DFT results

pristine platinum (111) surface, one impact of a neutral 4 eV Xe atom, impact at 45° to the surface normal on a slab at 0 K, incoming line at perpendicular distances of 1.53 and 1.54 Å from two uppermost Pt atoms, depth positive below the highest host atom and negative above by r²SCAN molecular dynamics (remark: one trajectory, not a mean) => kinetic energy (KE) of the bombarding particle after 148.3 fs 2.12 eV, kinetic energy (KE) of the bombarding particle after 172.3 fs 2.04 eV, kinetic energy (KE) of the bombarding particle after 244.3 fs 2.49 eV, kinetic energy (KE) of the bombarding particle after 316.3 fs 2.56 eV, kinetic energy (KE) of the bombarding particle after 352.3 fs 2.54 eV, kinetic energy (KE) of the bombarding particle after 424.3 fs 2.48 eV
pristine tungsten (100) surface, one impact of a neutral 8 eV He atom, θ = 0° from the surface normal, impact parameter b = 1.27 Å (W, top layer) and 1.01 Å (W, depth 1.5 Å), T$_{slab}$ = 0 K, depth = 0 at the topmost host atom, negative above by r²SCAN molecular dynamics (remark: one trajectory, not a mean) => kinetic energy (KE) of the bombarding particle after 0.7 fs 7.96 eV, kinetic energy (KE) of the bombarding particle after 4 fs 7.84 eV, kinetic energy (KE) of the bombarding particle after 7.4 fs 7.55 eV, kinetic energy (KE) of the bombarding particle after 10.8 fs 6.77 eV, kinetic energy (KE) of the bombarding particle after 14.7 fs 4.08 eV, kinetic energy (KE) of the bombarding particle after 15.6 fs 3.59 eV
bare m-HfO$_{2}$($\bar{1}$11) surface, one impact of a neutral 25 eV Ar atom, normal incidence, impact parameters 0.83 Å to O (1.0 Å deep) and 1.46 Å to Hf (1.5 Å deep), slab at 0 K, depth measured from the topmost host atom, positive inward by r²SCAN molecular dynamics (remark: one trajectory, not a mean) => kinetic energy (KE) of the bombarding particle after 1.2 fs 25.03 eV, kinetic energy (KE) of the bombarding particle after 7.1 fs 24.99 eV, kinetic energy (KE) of the bombarding particle after 13 fs 24.54 eV, kinetic energy (KE) of the bombarding particle after 19.1 fs 21.83 eV, kinetic energy (KE) of the bombarding particle after 25.9 fs 13.45 eV, kinetic energy (KE) of the bombarding particle after 36.3 fs 2.44 eV
bare Si(100) p(2x2) slab with tilted dimers, one impact of a neutral 50 eV Ar atom, incident at 75° from the normal, on a line that passes 1.56 Å from Si at the top and 1.55 Å from Si 0.7 Å below the top, slab at 0 K, depths below the host's highest atom, negative above it by r²SCAN molecular dynamics (remark: one trajectory, not a mean) => kinetic energy (KE) of the bombarding particle after 25.9 fs 49.70 eV, kinetic energy (KE) of the bombarding particle after 30.1 fs 48.62 eV, kinetic energy (KE) of the bombarding particle after 38.8 fs 44.77 eV, kinetic energy (KE) of the bombarding particle after 52 fs 45.13 eV, kinetic energy (KE) of the bombarding particle after 79.2 fs 43.25 eV, kinetic energy (KE) of the bombarding particle after 106.1 fs 43.81 eV